Computed values

crystal	symmetry	system	method	remark	effective activation energy of Si vacancy diffusion along the c axis at 300 °C (formation + migration) [eV]	effective activation energy of Zr vacancy diffusion along the c axis at 300 °C (formation + migration) [eV]	Ea = E_f + Em for diffusion along [001] mediated by Zr antisite-vacancy pairs at 300 °C, effective value [eV]	Q2V,eff (∥ c, 300 °C), E_f,2V + Em,2V [eV]	effective activation energy of Si interstitial diffusion along the c axis at 300 °C (formation + migration) [eV]	effective activation energy of Zr interstitial diffusion along the c axis at 300 °C (formation + migration) [eV]
tetragonal Zr2Si	I4/mcm	0.2 at% Si above stoichiometry	r²SCAN + dilute-defect thermodynamics	this method missed its lab check on diffusion in compounds	5.79	4.74	11.82	7.55	2.74	7.68